Calculations on tris(tert-butoxy)(hydroxy)silane adsorbed on SiOCH model surface of methylated a-SiO2 (2.8 Si-CH3/nm², 1.4 OH/nm²) (1.45 nm² cell, gas at 10 Pa) with transition-state theory on HSE06-D3(BJ)//r²SCAN+rVV10 (remark: not checked against measurements; one patch of a glass that a learned potential made; the slab may have a lower form) yield a base-10 logarithm of the equilibrium fractional coverage of the intact adsorbate at 250 °C, without reactions of -5.3.